DFT results

a-InGaZnO (In:Ga:Zn = 1:1:4), Ga atom (bonded to 4 O; 2.83 Å from the defect) at interstitial H (charge +1; as a hydroxyl; nearest metals Zn at 2.4 Å, Ga at 2.4 Å, Zn at 2.6 Å, In at 2.7 Å and Ga at 2.8 Å); r²SCAN (remark: such values missed their lab check; a learned potential made the glass; includes a lasting rearrangement of the glass); C_Q(⁷¹Ga): 16.7 MHz; ηQ: 0.20
a-InGaZnO (In:Ga:Zn = 3:2:1), Ga atom (bonded to 5 O; 3.99 Å from the defect) at interstitial H (charge -1; as a hydroxyl; nearest metals Ga at 2.6 Å, In at 2.7 Å, In at 2.8 Å, In at 3.0 Å and In at 3.4 Å); LAK on r²SCAN geometries (remark: such values missed their lab check; a learned potential made the glass; it may ionize in a larger cell; metals trap two of the electrons, and in HSE06 such forms are almost never as stable as charge +1); C_Q(⁷¹Ga): -11.0 MHz
a-In-Ga-O (cation ratio In:Ga = 1:1), Ga atom (neighbours O at 1.81, 1.89 and 1.91 Å; H at 1.61 Å; nearest metal In at 2.97 Å; 1.61 Å from the defect) at an O vacancy holding one H (charge -1; as H on metal; the missing O was bonded to 3 In and 1 Ga; nearest metals Ga at 1.9 Å, In at 2.4 Å, In at 2.6 Å, In at 2.7 Å and In at 3.1 Å); r²SCAN (remark: such values missed their lab check; a learned potential made the glass; it may ionize in a larger cell; metals trap two of the electrons, and in HSE06 such forms are almost never as stable as charge +1; includes a lasting rearrangement of the glass); C_Q(⁷¹Ga): 31.0 MHz; ηQ: 0.73
a-Ga-Zn-O (cation ratio Ga:Zn = 1:5), Ga atom (bonded to 4 O; 3.83 Å from the defect) at an O vacancy with one H 2.8 Å away (charge -1; as H on metal; the missing O was bonded to 1 Ga and 2 Zn; the metals nearest to the vacant site are Zn at 1.5 Å, Ga at 1.6 Å, Zn at 1.9 Å, Zn at 3.2 Å and Zn at 3.5 Å); HSE06 on r²SCAN geometries (remark: such values missed their lab check; a learned potential made the glass; metals trap two of the electrons, and in HSE06 such forms are almost never as stable as charge +1); C_Q(⁷¹Ga): 16.7 MHz